First-principles data

* rutile-type zirconium(IV) oxide (space group P42/mnm, No. 136): r2SCAN+rVV10 energy difference ΔE with respect to the fluorite structure 28.34 meV/atom